Computed values

## MnZnCr4S8 (space group I-4m2), Sn substituting for Cr, 1 in 8
r2SCAN results
remark: doubtful: the moment doesn't fit the electron count, so bands are partly filled on this k-mesh
total spin moment m_s of the cell: 10.11 μ_B
largest atomic spin magnetic moment: 4.257 μ_B

## Zn2WMoN4 (11-20) (space group P-6m2), 5.8 Å film
TM results
work function: 4.00 eV

## Cu2CrSe4 (space group I-42m)
r2SCAN results
computed largest gap near E_F: 0.223 eV
computed HOMO-LUMO gap: 0.223 eV

## InGa5As3Sb3 (space group Cm), Hg_Ga (site 4 of 5), 5% Hg
LDA results
computed HOMO-LUMO gap: 0.000 eV

## CuPSe (space group Pnma)
PBEsol results
softest optical mode frequency at q = 0 (negative if unstable): 45.06 cm-1

## Y6In5Ga (space group Cmmm)
r2SCAN+D3(BJ)-ATM+SOC results
density of states within about 0.4 eV of the Fermi energy: 0.533 states/eV per atom

## BaLaZr2N5 (space group P4/mmm)
PBEsol results
atomic volume: 15.9 Å³/atom

## Ti4TaW13 (space group Cm), middle pair
r2SCAN results
density of states within about 0.4 eV of the Fermi energy: 0.750 states/eV per atom